Computed values

A neutral O monovacancy (V_O) (site 8 of 8) in scandium cadmium indium oxide Sc3Cd2InO8 [Cm] (28-atom supercell, referenced to the pure elements) was studied in DFT-r2SCAN, where its ΔEf equals 2.95 eV.